Simulation summary

At the HSE06 on r²SCAN+rVV10 geometries level, a free-standing (112) film of 5 cation layers cut from tetragonal (P42/nmc) Hf0.5Zr0.5O2 (indexed on a 3.6 × 3.6 × 5.2 Å cell, Hf and Zr in alternate planes, bare) (remark: not checked against measurements; the film left that phase as it relaxed, and what it became depends on the search; the k-mesh can miss a band edge) shows a two-surface average ionization energy (IE) of 7.07 eV, an electron affinity referenced to the mean vacuum level of the two surfaces of 2.26 eV and a calculated bandgap (counting any surface states) of 4.82 eV.
According to HSE06-D3(BJ)//r²SCAN+rVV10, the reaction Sn(CH3)* + F* + Al(CH3)3(g) → Sn(CH3)2* + AlF(CH3)2(g) at a top Sn atom (originally bonded to 6 F) on SnF4(001) (1.65 nm² cell) (remark: not checked against measurements; a state may be metastable) has a reaction energy of the ligand's uptake of -0.25 eV.
According to HSE06-D3(BJ)//r²SCAN+rVV10, the etch step (*O)SiF3 + CF4(g) → *OCF3 + SiF4(g) (CF4 breaking the last Si-O back bond; once the site has reacted with 1 HF) on amorphous SiO$_{2}$ with a surface F coverage of 4.1 nm⁻² (at the Si that starts bonded to F at 1.56, F at 1.57, F at 1.57 and O at 1.61 Å, whose 1.61 Å bond breaks, 1.45 nm² cell) (remark: not checked against measurements; one patch of a glass that a learned potential made; one site of one small amorphous model; the surface is metastable, as it has a lower form) has an initial-state adsorption energy E$_{ad}$ (negative for binding) of -0.11 eV, an E$_{rxn}$ (non-interacting products minus non-interacting reactants) of 0.13 eV, a reaction energy from separated reactants to adsorbed products of -0.17 eV and an E$_{des}$ of the gaseous product of 0.30 eV.
At the r²SCAN on r²SCAN+rVV10 geometries level, a vacancy on the O sublattice at the 180° ferroelectric domain wall on (010) in polar orthorhombic (Pca2₁) HfO$_{2}$ (with the tetragonal pattern reversed and the polar layers in register, which is locally Pbca, at +1% biaxial strain across the polar axis, charge 0, defect at (0.25, 0.25, 0.25) of the non-polar parent's cell, 4-fold O site, one defect per 53 Å² of wall, wall moving with oxygen crossing the cation plane) (remark: not checked against measurements) shows an energy barrier for the domain wall to step through the defect in the easier direction of 0.937 eV, a migration barrier for the domain-wall step through the defect, harder direction of 0.939 eV, an overall activation energy for the domain wall to cross the defect, easier direction of 0.937 eV, an overall barrier to wall passage through the defect, higher-barrier direction of 0.941 eV and an activation energy for motion of an equal area of pristine domain wall of 0.898 eV.
At the HISS level, oxygen vacancy near the a-HfO$_{2}$/a-InGa$_{3}$Zn$_{2}$O$_{8}$ interface (6.3 Å into the amorphous InGa3Zn2O8 from interface 2, at a site bonded to 3 Ga + 1 Zn) (remark: one site in one model; a metastable level in HSE06; the same calculation in HSE06 missed its lab check) shows an E$_{t}$ − E$_{v}$ (+1/0), a-InGa$_{3}$Zn$_{2}$O$_{8}$ of 2.41 eV.
According to r2SCAN, P42/nmc tetragonal ZrO$_{2}$ containing 3.12% calcium and 6.25% niobium on the metal sites (stress-free, one quasi-random Zr29Nb2CaO64 cell) (remark: not checked against measurements) has a tr(ε$_{∞}$)/3 of 5.10.
At the LAK with a full core hole on r²SCAN geometries level, an O atom (neighbours Zn at 1.92 Å (which has 4 O), In at 2.12 Å (5 O), In at 2.14 Å (6 O), In at 2.56 Å (6 O)) in amorphous indium gallium zinc oxide with an atomic ratio of In:Ga:Zn = 2:1:1 (defect-free, quenched sample 2, 1 eV broadening, energy scale calibrated to ZnO's measured peak) (remark: such values missed their lab check; a learned potential made the glass) shows an O K-edge absorption threshold (taken at a cross-section of 0.25 Mb) of 531.36 eV, a center of mass of the O K-edge XAS spectrum between 528 and 548 eV of 538.24 eV, an O K-edge XANES peak energy (peak 1 of 3) of 533.3 eV, a position of the 2nd of 3 oxygen K-edge absorption peaks of 535.7 eV and an energy of the 3rd of 3 absorption maxima at the oxygen K edge of 537.9 eV.
At the r²SCAN+rVV10//rev-vdW-DF2 level, the ZnF/W(110) adsorption system (remark: the same calculation in rev-vdW-DF2 missed its lab check; some starts fell apart, so it may be short-lived) shows a formation energy referenced to solid Zn and gas-phase HF and H$_{2}$ of -1.37 eV.
At the r2SCAN level, a Zn atom (bonded to 4 O at 1.93 to 2.09 Å) in a-InZnO (In:Zn = 2:1) (defect-free, quenched sample 1) (remark: such values missed their lab check; a learned potential made the glass) shows a ⁶⁷Zn quadrupole coupling constant (C_Q) of -21.4 MHz and an EFG tensor asymmetry of 0.56.
According to ωB97M(2)//PBE0-D3(BJ), the gas-phase reaction ZrCl3(OtBu) → ZrCl2(OtBu) + Cl (remark: not checked against measurements) has a DH_298 (bond dissociation enthalpy) of 485.7 kJ mol⁻¹.
At the transition-state theory on optB88-vdW//r²SCAN+rVV10 level, H2 adsorbed on amorphous Si3N4 with 4.3 NH2 and 4.3 NH per nm², carrying the product of N-H* + MoO2Br2 → N-MoO2Br* + HBr (1.16 nm² cell) (remark: not checked against measurements; one patch of a glass that a learned potential made; the precursor's own reaction is doubtful; the slab has a lower form) shows an E$_{a}$(molecular desorption, 250 °C) in the Arrhenius rate law of 0.04 eV, a log10[k$_{des}$,mol (s⁻¹)] at 150 °C of 12.3, a log10[k$_{des}$,mol (s⁻¹)] at 250 °C of 12.4, a log10[k$_{des}$,mol (s⁻¹)] at 350 °C of 12.5 and a log10[k$_{des}$,mol (s⁻¹)] at 450 °C of 12.5.
At the r²SCAN on HSE06 geometries level, an aluminum vacancy defect (Vac$_{\mathrm{Al}}$) in alpha-Al$_{2}$O$_{3}$ (charge +2, spin 3/2, about C1 symmetry, nucleus: O with 4 Al at 1.88 to 2.04 Å, 5.12 Å from the atom with the most spin) (remark: a lower, rearranged state exists; the state is in doubt; the sign means little, as η is near 1) shows an oxygen-17 quadrupole coupling constant (QCC) of -1.40 MHz.
According to LAK on r²SCAN geometries, an O atom (bonded to 1 In, 1 Ga and 2 Zn; 2.89 Å from the defect) at an O vacancy holding one H (charge +1; as H on metal; the missing O was bonded to 2 In, 1 Ga and 1 Zn; nearest metals Zn at 2.0 Å, In at 2.1 Å, Ga at 2.3 Å, In at 2.5 Å and Zn at 3.2 Å) in amorphous In-Ga-Zn oxide (In:Ga:Zn = 3:1:2) (remark: such values missed their lab check; a learned potential made the glass) has a ¹⁷O quadrupole coupling constant (C_Q) of -1.89 MHz.
At the rev-vdW-DF2 level, the Pt_Si defect 0.6 Å beneath the Co/Si-terminated (100) surface of CoSi (remark: this method missed its lab check on pure metals) shows a ΔE$_{seg}$ (this site minus the equivalent site at 4.4 Å depth) of -0.60 eV.
According to RPBE//rev-vdW-DF2, an adlayer of Cp on Al-terminated θ-CuAl2(001) (1.46 nm² cell) (remark: not checked against measurements; the surface itself rearranges) has an adlayer formation energy per adsorbate at 4.8/nm², with gaseous CH$_{4}$ and H$_{2}$ as reference states of 7.17 eV and an adlayer formation energy per adsorbate at 5.5/nm², with gaseous CH$_{4}$ and H$_{2}$ as reference states of 7.60 eV.
At the HSE06 level, a Si dangling bond (backed by two Si and one O) near the interface of Al2O3 on Si(001) (0.6 Å into the Si from interface 1, the upper (001) face of Si against Al2O3, total charge 0, reaction: Si• + H2 → Si-H + H) (remark: one path at one site in one model; the released atom ends up bonded, not free; may include a change elsewhere in the stack; this method missed its lab check) shows a relative energy of the initial state (zero: separated neutral dangling bond and H$_{2}$ gas molecule) of 0.19 eV, a TS energy referenced to the separated reactants, neutral dangling bond and gas-phase H$_{2}$ of 1.08 eV and a reaction energy from isolated reactants to isolated products of 1.10 eV.
According to transition-state theory on rev-vdW-DF2//r²SCAN+rVV10, the reaction C6H9* + H2 → hexyne + H* at a full inhibitor layer of 3-hexyne (bound by hexyne → C6H9* + ½ H2; 2.7 per nm²) on clean Cu(111) (1.48 nm² cell, gas at 10 Pa) (remark: r2SCAN+rVV10 missed its lab check on layers' densities and losses; a higher saddle may lie on the way) has an Arrhenius activation energy of the reaction from the adsorbed state at 250 °C of 0.68 eV, a log10(k/s⁻¹) from the adsorbed state at 250 °C of 5.1, a log10(k$_{rev}$/s⁻¹) at 250 °C of -0.8 and a log10 of the reaction probability at 250 °C of -8.7.
According to ωB97M-V//ωB97X-D3(BJ), the gas-phase dissociation SnF4(OMe2)⁻ (in loosely held pieces) → SnF3(OMe2)⁻ (as loosely held pieces) + F (remark: not checked against measurements) has a ΔE of dissociation at 0 K of 2.79 eV.
According to TASK on r²SCAN geometries, Si-doped InGaZnO$_{4}$ (R3m, 6.25% of Ga sites, 7.7×10²⁰ cm⁻³) (crystal with Ga and Zn in separate layers, periodic array of neutral dopants, at the undoped r2SCAN lattice, no spin-orbit coupling) (remark: not checked against measurements) has a number of free electrons per dopant atom of 1.
At the PBEsol + Boltzmann transport with a constant relaxation time level, body-centered cubic Mo (r2SCAN structure) (remark: the same calculation in r2SCAN missed its lab check on Hall coefficients for a constant mean free path; the mean Hall coefficient's sign depends on the scattering that is assumed) shows an ordinary R$_{H}$ at 295 K (low-field limit, negative if electron-like) of 0.902 ×10⁻¹⁰ m³/C.
According to non-spin-polarized r²SCAN+rVV10//rev-vdW-DF2, cleavage of adsorbed N(CH$_{3}$)$_{3}$ into adsorbed CH$_{3}$N(CH$_{2}$)CH$_{3}$ and H on IrAl(110) (remark: the same calculation in rev-vdW-DF2 missed its lab check; these minima needn't be the lowest) has a forward reaction barrier relative to the local minimum directly before the TS of 0.327 eV and an E$_{a}$,rev from the local minimum directly following the TS of 0.371 eV.
At the harmonic transition-state theory on RPBE//rev-vdW-DF2 level, SiBr$_{4}$(ads) → SiBr$_{3}$(ads) + Br(ads) on Si-terminated TaSi$_{2}$(10$\bar{1}$2) (remark: the reactant is unbound in this method, so this means little) shows a log10 of the forward rate constant in s⁻¹ at 200 °C of 6.6, a log10 of the forward rate constant in s⁻¹ at 300 °C of 7.7 and a log10 of the forward rate constant in s⁻¹ at 400 °C of 8.4.
At the r²SCAN+rVV10//rev-vdW-DF2 level, the reaction Sc(CH3CH(CH2)CH3)Br2* + H* → ScBr2* + CH3CH(CH3)CH3* on Al/Sc-terminated Al3Sc(111) (remark: this method puts whole depositions too far uphill) shows a reaction energy for separately adsorbed reactants and products of 0.08 eV.
According to transition-state theory on optB88-vdW//r²SCAN+rVV10, H2O adsorbed on a full inhibitor layer of aniline (bound by aniline → C6H6N* + ½ H2; 1.9 per nm²) on bare Ru(0001) (1.57 nm² cell) (remark: r2SCAN+rVV10 missed its lab check on layers' densities and losses) has an E$_{a}$(molecular desorption, 250 °C) in the Arrhenius rate law of 0.74 eV, a log10[k$_{des}$,mol (s⁻¹)] at 150 °C of 7.9, a log10[k$_{des}$,mol (s⁻¹)] at 250 °C of 9.6, a log10[k$_{des}$,mol (s⁻¹)] at 350 °C of 10.8 and a log10[k$_{des}$,mol (s⁻¹)] at 450 °C of 11.6.
At the r2SCAN level, Sn-substituted Si$_{3}$Ge (P-4m2, 2.08% of Si atoms replaced, dopant density 7.5×10²⁰ cm⁻³) (ordered alloy, periodic array of neutral dopants, site beside 2 Si and 2 Ge, at the undoped r2SCAN lattice, site symmetry mm2, no spin-orbit coupling) (remark: not checked against measurements; another form is close in energy, and other methods may prefer it) shows an energy of the conduction valley at 0.33 of the way from Γ to Z relative to the band edge (undoped host) of 0.189 eV and a change on doping in the energy of the conduction valley at 0.33 of the way from Γ to Z relative to the band edge of -0.003 eV.
According to r²SCAN+rVV10, a shorted capacitor of tetragonal (P4mm) BaTiO3 (001) between Pt(001) electrodes (17 cation planes thick, ending in BaO, at -2% biaxial strain, fcc Pt strained to fit the film, abrupt single-domain model) (remark: this method missed its lab check; includes any change in the interface's bonding) has an electron barrier change ΔΦ$_{n}$ upon polarization switching (away from the electrode minus toward it) of -0.46 eV, a change in electron barrier height on polarisation reversal (away from the electrode minus towards it, rescaled to a thick film) of -0.43 eV and an effective screening length λ$_{eff}$ of -0.042 Å.
At the r²SCAN with semicore states level, an O atom (bonded to 2 Ga and 1 Zn at 1.83 to 1.97 Å) in a-InGaZnO$_{4}$ (cooling rate 270 K/ps) (defect-free, quenched sample 7) (remark: such values missed their lab check; a learned potential made the glass) shows a ¹⁷O quadrupole coupling constant (C_Q) of 4.56 MHz.
At the r²SCAN ΔSCF on HSE06 geometries level, a Zn atom (bonded to 4 O at 1.94 to 2.05 Å; 5.9 Å into the amorphous InGaZn4O7 from the interface) in a stack of amorphous HfO$_{2}$ film on amorphous InGaZn$_{4}$O$_{7}$ (remark: atoms' shifts narrowly missed their lab check; one small model of the interface) shows a Zn 2p XPS peak shift towards higher binding energy from the average position inside the amorphous InGaZn$_{4}$O$_{7}$ of 0.01 eV.
According to RPBE//r²SCAN+rVV10, the reaction Cl* + H* → HCl(g) (recombinative desorption) at the two atoms of one dimer (Si-Cl and Ge-H) on otherwise H-covered Si(001)-2×1 (2.36 nm² cell) (remark: r2SCAN+rVV10 missed its lab check on barriers; no saddle was found) has an activation energy of 2.05 eV.
According to HSE06 (relaxed in HSE06), oxygen interstitial defect in amorphous In-Ga-Zn oxide of metal composition In:Ga:Zn = 2:1:2 (at a site where it rests at charge 0 as a peroxide ion, with O bonded to Zn at 1.99 Å, Zn at 2.05 Å, and O bonded to Ga at 2.10 Å, In at 2.24 Å, Zn at 2.25 Å, Fermi level at the conduction band minimum, against ½O2) (remark: a learned potential made the glass; not checked against measurements, and a related check on crystals missed; one site in one model) has a formation energy in charge state 0 of 0.84 eV, a formation energy in charge state -1 of 0.41 eV and a formation energy in charge state -2 of -0.62 eV.
According to harmonic transition-state theory on RPBE//rev-vdW-DF2, the reaction C2* → 2 C* on Si-terminated C49-TiSi2(021) (axes a < c < b) has a log10 of the forward rate constant in s⁻¹ at 200 °C of 2.9, a log10 of the forward rate constant in s⁻¹ at 300 °C of 4.7, a log10 of the forward rate constant in s⁻¹ at 400 °C of 6.0 and a log10(k$_{rev}$/s⁻¹) at 300 °C, per site at unit coverages of -1.6.
At the PBEsol level, the P21/c monoclinic phase of ZrO$_{2}$ with La dopants on 6.25% of cation sites and Nb co-dopants on 6.25% (stress-free, one quasi-random Zr28La2Nb2O64 cell) (remark: not checked against measurements) shows a tr(ε$_{∞}$)/3 of 5.40.